transition-state theory on PBE0-D3(BJ) run on the gas-phase reaction TiH(OMe)3 → Ti(OMe)2 + MeOH (remark: not checked against measurements; the saddle lies below the separated products; the products need a change of spin) finished: base-10 logarithm of the high-pressure limiting rate constant (in s⁻¹) at 200 °C = -11.9, base-10 logarithm of the high-pressure limiting rate constant (in s⁻¹) at 300 °C = -7.3, base-10 logarithm of the high-pressure limiting rate constant (in s⁻¹) at 400 °C = -4.1
r2SCAN+rVV10 run on freestanding (100)-oriented film of rocksalt MgO (Fm-3m, 8 cation layers thick), 5 adsorbed H₂O per face in a 2×2 cell (35 Å²) (remark: not checked against measurements; some molecules are loosely bound and turn easily; sensitive to the arrangement of H; the k-mesh can miss a band edge) finished: EA (bulk band edge, mean of both faces) = -1.17 eV
transition-state theory on r2SCAN-D4//PBE0-D3(BJ) run on gas-phase reaction V(NEt2)4 → VH(NEt2)3 + EtN=CHMe (remark: not checked against measurements) finished: base-10 logarithm of the high-pressure limiting rate constant (in s⁻¹) at 200 °C = -9.2, base-10 logarithm of the high-pressure limiting rate constant (in s⁻¹) at 300 °C = -5.3, base-10 logarithm of the high-pressure limiting rate constant (in s⁻¹) at 400 °C = -2.6
DFT-HSE06 run on quartz-type germanium(IV) oxide, B_Ge, charge 0, spin 1/2, about C1 symmetry, nucleus: Ge with 4 O at 1.73 to 1.78 Å, 1.78 Å from the atom with the most spin (remark: the isotropic part lacks core polarization) finished: smallest-magnitude principal value of the ⁷³Ge hyperfine tensor = 23.2 MHz, ⁷³Ge principal hyperfine coupling constant of intermediate magnitude = 23.7 MHz, ⁷³Ge principal hyperfine coupling constant (largest in magnitude) = 24.8 MHz
DFT-r2SCAN run on gallium monoarsenide, Y_Ga-V_Ga, in the lowest-energy configuration along its migration path (remark: an unsure charge correction; this method missed its lab check) finished: Ω_rel for q = -3 with EF at the valence-band maximum = 2.1 Å^3, relaxation volume for q = -3, EF at the CBM = -51.1 Å^3
DD-r2SCAN run on theta-aluminum(III) oxide, Hᵢ-Hᵢ, energetically preferred configuration in each charge state (remark: not checked against measurements) finished: relaxation volume in charge state 0 = 6.0 Å^3, biaxial strain coefficient of the formation energy, (001) plane, tensile strain positive, charge state q = 0 = -131 meV/%, strain derivative of the defect formation energy under uniaxial tension along [100], charge state 0 = -73 meV/%
LAK on r2SCAN geometries run on amorphous oxide of In and Zn in the atomic ratio 1:3, In atom (bonded to 5 O at 2.08 to 2.19 Å), pristine structure from quench run 1 (remark: such values missed their lab check, which had only other elements; a learned potential made the glass) finished: ¹¹⁵In C_Q = 226 MHz
transition-state theory on CCSD(T)//PBE0-D3(BJ) run on gas-phase reaction Hf(OEt)4 + HF → HfF(OEt)3 + EtOH (remark: not checked against measurements; the reactants first form a complex; the barrier from the reactants' complex may be much higher) finished: log10 of the rate per molecule in s⁻¹ at a co-reactant partial pressure of 100 Pa and 200 °C = 5.6, log10 of the rate per molecule in s⁻¹ at a co-reactant partial pressure of 100 Pa and 300 °C = 4.9, log10 of the rate per molecule in s⁻¹ at a co-reactant partial pressure of 100 Pa and 400 °C = 4.4